Crystal; Symmetry; System; Method; Remark; Result
RaBiAtO6; P312; -; r2SCAN meta-GGA; -; "minimum Bi–O interatomic distance 2.12 Å; minimum At–O interatomic distance 2.17 Å; minimum Ra–O interatomic distance 2.83 Å"
Y3Pd12Ag; P4/mmm; -; r2SCAN meta-GGA; -; "mean atoms-in-molecules (AIM) charge on Y 1.74 e; mean atoms-in-molecules (AIM) charge on Pd -0.45 e; mean atoms-in-molecules (AIM) charge on Ag 0.16 e"
CsTlVS3; P-1; -; r²SCAN+rVV10 shifted to the HSE06 gap; -; "long-wavelength index of refraction 2.33; high-frequency dielectric constant ε_∞ 5.43; real refractive index (589 nm) 2.58; zero-frequency electronic birefringence Δn(0) 0.380; optical anisotropy Δn (589 nm) 0.651; direct absorption onset at α = 1 μm⁻¹ 2.09 eV"
La6PdGa2; P-62m; -; r2SCAN meta-GGA; metallic, and in good metals electrons carry most of the heat; "K/G 3.00; longitudinal wave speed c_L 3.24 km s⁻¹; transverse acoustic velocity 1.56 km s⁻¹; average acoustic velocity 1.75 km s⁻¹; θ_Debye 168 K; κ_ph,min 0.37 W m⁻¹ K⁻¹"
Zn3Ga4Al2; P3m1; -; r2SCAN meta-GGA; -; "electron occupation of the 3p subshell per aluminum atom 2.3; Al 3p-band center vs. E_F (occupied states) -4.40 eV"
Ba4Mn3ScO12; R-3m; -; r²SCAN+U; -; atomic volume 13.3 Å^3/atom
Mg3ZrIr4; Im-3m; -; r2SCAN meta-GGA; -; N(E_F) 0.28 per eV per atom
FeIr5Al4; P4/mmm; -; r2SCAN meta-GGA; -; N(E_F) 0.20 per eV per atom
Zr2NiRuBi2; I-42d; 99Ru Mössbauer parameters; r2SCAN meta-GGA; -; "δ_IS (Ru, rel. to Ru metal) -0.37 mm/s; ruthenium nuclear quadrupole coupling e²Qq 0.04 mm/s; V_zz at the Ru nucleus 0.57 ×10²¹ V/m²; η_Q(Ru) 0.00"
K2LiAlCl6; Fm-3m; -; r2SCAN meta-GGA; -; "electron density-of-states effective mass 0.58 m_0; effective conduction band density of states (300 K) 1.1e+19 cm^-3; splitting between the lowest and second-lowest conduction bands 1.42 eV; effective mass of holes 1.8 m_0; density-of-states mass m_d* for holes 7.1 m_0; N_v at 300 K 4.7e+20 cm^-3"
K2ErYTe4; P2/m; -; r²SCAN+rVV10 shifted to the HSE06 gap; -; "long-wavelength index of refraction 2.48; high-frequency dielectric constant ε_∞ 6.17; real refractive index (589 nm) 2.77; zero-frequency electronic birefringence Δn(0) 0.163; optical anisotropy Δn (589 nm) 0.291; direct absorption onset at α = 1 μm⁻¹ 2.94 eV"
FrMgPO4·6H2O; F-43m; -; r2SCAN meta-GGA; -; formation enthalpy -1.53 eV per atom